Simulation summary

In_Al defect near the interface between amorphous Al2O3 and the amorphous InGaZn4O7 beneath it, d = 1.7 Å from interface 2 into a-Al2O3, local coordination 5 × O / HISS (remark: one site in one model; shallow levels aren't counted) / stable charge q between the valence and conduction band edges of a-InGaZn4O7 0.00 e
gallium interstitial close to the amorphous HfO2/amorphous InGaZn4O7 interface, 1.0 Å into the amorphous InGaZn4O7 from interface 2, bonded to 5 O at charge +3 / HISS (remark: one site in one model; shallow levels aren't counted; includes a wider rearrangement of the stack; the defect moves or rebonds away from this site) / stable charge q between the valence and conduction band edges of a-InGaZn4O7 3 e